First-principles data

L21 Pd$_2$ZrSn by PBE => density 9.61 g/cm³, cohesive energy 4.92 eV/atom, states at Fermi level 0.44 per eV per atom
ordered Cs$_{0.25}$Li$_{0.75}$Cl [Cmcm, orthorhombic] by r2SCAN => formation energy -2.11 eV per atom
NbXeBr$_5$ [P$\bar{1}$, triclinic] by r2SCAN+rVV10 => formation energy -0.88 eV per atom
InBr [Fm-3m] by PBE => formation energy -0.67 eV per atom; vs observed: InBr (Cmcm): formation enthalpy -41.9 kcal/mol (298 K)
Rb$_3$AuPb$_4$ [Pmmn, orthorhombic] by r2SCAN => volume 41.5 Å³ per atom
BaAuZnSb2 [I-4m2] by r2SCAN+rVV10 => magnetic moment 0.00 μB per atom
Li$_2$WO$_4$ (lithium tungstate) [I$\bar{4}$2d, tetragonal], spin polarization neglected by PBE => density 4.75 g/cm³, cohesive energy 5.72 eV/atom
Ag$_3$V$_3$O$_8$ [P$\bar{3}$, trigonal] by PBE => largest atomic moment 1.09 μB, magnetisation 0.10 T, size of the spin polarisation at Fermi level 83 %, lead of parallel spins over the best other order 5 meV per magnetic atom
BaIrF6 [R-3m] by PBE => density 5.95 g/cm³, energy above competing phases -116 meV/atom, cohesive energy 4.47 eV/atom, states at Fermi level 0.86 per eV per atom
Cs$_2$Co$_2$O$_5$ [Cmc2$_1$, orthorhombic] by r2SCAN+U => volume 20.9 Å³ per atom
Mn$_5$SbTe$_8$ [P3m1, trigonal] by r2SCAN+rVV10 => density 6.29 g/cm³, energy above competing phases 26 meV/atom, cohesive energy 3.27 eV/atom
Pb$_2$InNbO$_6$ (lead indium niobate) [P2$_1$/c, monoclinic] by r2SCAN => magnetic moment 0.00 μB per atom
MgMn$_2$CrSe$_4$ [I222, orthorhombic] by PBE => density 4.19 g/cm³, energy above competing phases 123 meV/atom, cohesive energy 3.52 eV/atom, states at Fermi level 0.11 per eV per atom
Sc$_2$Be$_2$C$_2$S [R$\bar{3}$m, rhombohedral] by r2SCAN => volume 11.5 Å³ per atom
AcAgO$_2$ [R$\bar{3}$m, rhombohedral] by GW (G0W0@r2SCAN) => theoretical band gap 4.26 eV
Hg$_2$Si$_5$O$_{12}$ [P$\bar{4}$, tetragonal] by PBE => volume 32.7 Å³ per atom